Calculated properties

rev-vdW-DF2 predicts that the reaction CF3C(O)CC(CF)O* → CC(O)CC(CF3)O* + F* on Al/Cu-terminated θ-CuAl2(101) has a r(C···F) of the scissile bond in the transition structure of 1.76 Å, an imaginary frequency of the transition state (magnitude, rigid slab) of 264 cm-1, a net QTAIM charge on the adsorbate in the transition state of -3.32 e and a ZPE correction to the forward barrier of -0.06 eV.